When substitutional Se on the O site (Se_O) in hexagonal lanthana (space group P3̄m1, #164) (site 1a, local environment La: 6, O: 6, mean bond length at the site 2.94 Å) is calculated with r2SCAN (remark: may be far off, from a poor partition), the Bader charge of the Se atom in charge state 0 is -1.23 e and the Bader charge of the Se atom in charge state -1 is -1.24 e.
We ran r2SCAN on substitutional Se on the O site (Se_O) in rutile stannic oxide (space group P4₂/mnm, #136) (remark: this charge state isn't settled) and found that its Bader charge of the Se atom in charge state +6 is 2.03 e, its Bader charge of the Se atom in charge state +4 is 1.08 e, its Bader charge of the Se atom in charge state +1 is -0.39 e and its Bader charge of the Se atom in charge state 0 is -0.73 e.
We ran r2SCAN on Se on O's site in Si2ON2 (space group Cmc21) and found that its Bader charge of the Se atom in charge state +1 is -0.83 e and its Bader charge of the Se atom in charge state 0 is -1.35 e.
We ran r2SCAN+rVV10 on a Se substitutional (Se_Te) in t-tellurium and found that its Bader charge of the Se atom in charge state 0 is -0.34 e.
We ran r2SCAN on Se on As's site in zinc-blende GaAs (space group F-43m) and found that its Bader charge of the Se atom in charge state +1 is -0.80 e.
When Se on As's site in cubic BAs (space group F-43m) is calculated with r2SCAN, the Bader charge of the Se atom in charge state +1 is -0.70 e.